Calculated properties

Q: What does r2SCAN give for a nearest-neighbor C$_{Si}$–F$_{C}$ pair in 4H-SiC (polytype 4H, defect charge -3, Si position with 4-fold C coordination at 1.89-1.90 Å) (remark: such values missed their lab check)?
A: The Si 2p initial-state CLS (binding-energy scale, perfect-crystal reference) of one atom at a distance of 3.7 Å from the defect centre is -1.62 eV.